Simulation summary

The reaction Si-H* + Ge2H6 → Si-GeH2(GeH3)* + H2 on H-terminated Si0.5Ge0.5(100)-(2×1) (one H per dimer atom) (surface cell area 1.22 nm²) was studied in rev-vdW-DF2//r2SCAN+rVV10 (remark: not checked against measurements; one random arrangement of the alloy), where its reaction energy before product desorption, relative to the separated reactants equals -0.55 eV, its energy of the separated products relative to the separated reactants equals -0.50 eV and its product desorption energy equals 0.05 eV. Within r2SCAN+rVV10, layered hexagonal (held flat) ZnO with uncompensated vacancies on 4.17% of the O sites (supercell of Zn48O46, σ_ij = 0 for all components) (remark: not checked against measurements) is found to have an energy referenced to the wurtzite polymorph of 120.7 meV per formula unit. Within r2SCAN+rVV10, a (111) superlattice of perovskite SrTiO3 and CaZrO3 (3 and 1 cation planes in turn, stress-free, space group R3, pseudocubic axes a ≤ b ≤ c) (remark: not checked against measurements; omits the quantum motion that keeps real SrTiO3 non-polar) is found to have a mean polar off-centring of titanium along the a axis of 0.063 Å, an average Ti polar off-centering along b of 0.063 Å and a mean polar displacement Δ_Ti along c of 0.063 Å. Within r2SCAN on HSE06 geometries, V_N in c-BN (charge state 0, S = 1/2, approximately D_2d symmetry) is found to have a total spin population on the B atoms of 0.87 electrons and a total spin population on the N atoms of 0.13 electrons. A surface Al atom (bonded to 5 O; 3.2 Å below the surface's top heavy atom; one of 3 alike) of a-Al2O3 (7.2 OH/nm²) was studied in PBEsol ΔSCF on r2SCAN+rVV10 geometries (remark: one small patch, and a learned potential made the glass; the surface is metastable, as it has a lower form; its calibration, in a metal, may not carry over), where its Al 2p3/2 core ionization energy (vacuum-level reference, calibrated using one measured peak) equals 79.57 eV. An ordered monolayer of the aminosilane C8H21NSi (O-H* + R-SiMe2(NMe2) → O-SiMe2R* + HNMe2, R = butyl) on hydroxylated (0001) surface of α-quartz SiO2 (geminal silanols, 9.7 OH/nm²) was studied in optB88-vdW on rev-vdW-DF2 geometries (remark: not checked against measurements; a small difference, which magnifies errors), where its differential reaction energy per molecule from 1.95 to 2.44 molecules/nm² (negative = favorable) equals -1.0 eV and its differential reaction energy per molecule from 2.44 to 3.25 molecules/nm² (negative = favorable) equals 0.3 eV. a free-standing (001) slab of polar orthorhombic (Pca21) HfO2 with 4 cation layers ([001] polar axis, fluorine replacing oxygen 2 for 1, 2 O replaced per 26 Å² on each face, face polarity from the unrelaxed cut) was studied in PBEsol on r2SCAN+rVV10 geometries (remark: not checked against measurements; the film left that phase as it relaxed, and what it became depends on the search; rough, as the bare film leaves this phase), where its reaction energy relative to the bare film per O replaced by 2 F, consuming HF and releasing H2O (negative if favorable) equals -2.449 eV. the reaction Rh(EtCp)(chd)* + O* → Rh(cyclo[C(CHCH3)CHCHCHCH])(chd)* + OH* on Rh(211) (chd: 1,3-cyclohexadiene) was studied in RPBE//rev-vdW-DF2 (remark: this method puts whole depositions too far uphill), where its energy of reaction with all species adsorbed separately equals -1.38 eV. Within PBEsol on r2SCAN geometries, the shifted antiphase boundary on (110) in BP in F-43m, No. 216 (remark: not checked against measurements) is found to have a fault energy per unit area of 1773 mJ/m². Within DFT (r2SCAN), the 12 O atoms (those within 4 Å of the defect) at an O vacancy holding one H (charge -1; as H on metal; the missing O was bonded to 2 In and 1 Ga; nearest metals Ga at 1.7 Å, In at 2.6 Å, Ga at 3.2 Å, Zn at 3.3 Å and In at 3.5 Å) in low-density amorphous structure of InGaZnO4 at 4.75 grams per cubic centimetre (remark: not checked against measurements; a learned potential made the glass; it may ionize in a larger cell; metals trap two of the electrons, and in HSE06 such forms are almost never as stable as charge +1; without the cell's charged background, about 0.2 eV higher per unit of positive charge) is found to have a mean O 1s binding energy shift in the initial-state approximation, relative to the same atoms without the defect of -0.24 eV. The reaction Zr* + F* + Sn(acac)2(g) → Zr(acac)* + SnF(acac)(g) at a top Zr atom (originally bonded to 6 F) on beta-ZrF4 (100) (1.54 nm² supercell) was studied in r2SCAN+rVV10 (remark: not checked against measurements), where its reaction energy ΔE for taking up the ligand equals -1.32 eV. Within RPBE, Si in Fd-3m, No. 227 ((110) biaxial tension, equal in-plane strains, zero out-of-plane normal stress) (remark: not checked against measurements) is found to have a theoretical strength σ_th under biaxial loading (first maximum of true stress vs. strain) of 15.9 GPa and a nominal equibiaxial strain at the stress maximum of 16 %. Within ωB97M-V//ωB97X-D3(BJ), InHBr2⁺ → InHBr⁺ + Br (gas phase) (remark: not checked against measurements) is found to have a dissociation energy D_0 of 0.74 eV. A surface Ru atom (bonded to 9 Ru, and to Cl of the adsorbate; 1.2 Å below the adsorbate-free surface's top heavy atom; one of 2 alike) beside reacted SiMe3Cl (split into C3H9Si (on O) and Cl (on Ru)) on 0.25 ML O(hcp)/Ru(0001)-(2×2) (adsorbed at an areal density of 0.99/nm²) was studied in r2SCAN+rVV10 (remark: other products may be lower), where its shortest Ru–Ru bond length equals 2.56 Å, its longest Ru–Ru bond length equals 2.75 Å and its Ru(surface)-Cl(adsorbate) bond distance equals 2.45 Å. SiHF2* → SiF2* + H* on Co/Si-terminated CoSi(100) was studied in harmonic transition-state theory on optB88-vdW//rev-vdW-DF2 (remark: the same calculation in rev-vdW-DF2 missed its lab check on barriers; a stray imaginary mode, so a lower structure may lie near; no saddle was found on the path), where its log10(k_f/s⁻¹) at 200 °C equals 12.6, its log10(k_f/s⁻¹) at 300 °C equals 13.0, its log10(k_f/s⁻¹) at 400 °C equals 13.1 and its log10 k_b (s⁻¹ per site, unit coverages) at 300 °C equals 12.9. Within hybrid DFT (HSE06), Sr3Sn5 in Cmcm (r2SCAN structure, axes b < a < c) is found to have a ballistic conductance per unit area across the (111) plane of 0.234 ×10¹⁵ S/m².